Simulation summary

* Cr impurity at the Σ5 (210)[001] symmetric tilt grain boundary in face-centered cubic Rh, Rh substitutional site, 1.2 Å off the boundary plane, 1 solute/0.81 nm²: r2SCAN meta-GGA (remark: this method missed its lab check) segregation energy from a substitutional site in bulk Rh (negative if bound) -0.08 eV